Simulation summary

crystal & space group & system & functional & result & lab value \\
\hline
TlGaTe2 & I4/mcm & - & the RPA on a reaction (on r²SCAN's orbitals) & energy released by reactive uptake of O$_2$ in the random-phase approximation 5.44 eV per molecule & - \\
Li$_2$Ta$_3$N$_5$ & C2/m, No. 12 & (20$\bar{1}$)-oriented surface & DFT-r2SCAN & WF 3.23 eV & - \\
Ta$_5$Ge$_3$ & I4/mcm, No. 140 & (310)-oriented surface & DFT-r2SCAN & WF 4.45 eV & - \\
Co$_5$Pt$_7$ & Cm, No. 8 & - & DFT-r2SCAN & heat of formation -0.10 eV per atom & - \\
La$_2$InGe$_2$ & P4/mbm, No. 127 & (100)-oriented surface & DFT-r2SCAN & WF 3.55 eV & - \\
Sc$_3$RuC$_4$ & Immm, No. 71 & - & DFT-r2SCAN & heat of formation -0.59 eV per atom & - \\
Cr$_3$Si (trichromium silicide) & Pm$\bar{3}$n, No. 223 & (211)-oriented surface, NSP calculation & DFT-PBEsol & WF 4.52 eV & Cr3Si (phase not stated): work function = 3.23 eV (1400 K, thermionic emission) \\
La$_3$Co$_2$Ga$_3$ & Cmcm, No. 63 & (010)-oriented surface & DFT-r2SCAN & surface energy σ 0.71 J/m² & - \\